[r²SCAN] SiGe (space group Iba2) (remark: doubtful): ΔE_mix vs. Ia-3 Si and Ia-3 Ge = 16.01 meV atom⁻¹